First-principles data

r²SCAN+rVV10 predicts that CaLaBiTe in R3m has a mh* (ab plane) of 0.53 m_e and an effective hole mass along the crystallographic c axis of 0.63 m_e.

r²SCAN+rVV10 shifted to the HSE06 gap predicts that TlIrBr6 in C2/m has a static index of refraction (electronic only) of 2.44, an electronic part of the relative permittivity (εel) of 5.93, a real part of the complex refractive index at 589 nm of 2.50, a birefringence in the long-wavelength limit of 0.696, an optical birefringence at 589 nm of 2.338 and a threshold energy for direct absorption of 1 per micrometer of 1.72 eV.

r²SCAN+rVV10 gives TeSO5 in P-1 an electron effective mass parallel to the layers of 6.2 m_e, a conduction-band density-of-states effective mass of 6.9 m_e, a 300 K effective density of conduction-band states NC of 4.5e+20 per cm³, an energy separation between the two lowest conduction bands of 0.00 eV, a hole effective mass of 8.6 m_e and an intralayer hole effective mass of 7.7 m_e.

r²SCAN+rVV10 predicts that C26H16N4O4 in P-1 has a rigidity modulus of 6.4 GPa, a modulus of elasticity in tension of 17.0 GPa, a ν of 0.33, a crystallographic density Dx of 1.62 g/cm³, a bulk modulus B of 15.3 GPa and a Ranganathan–Ostoja-Starzewski anisotropy index of 4.6.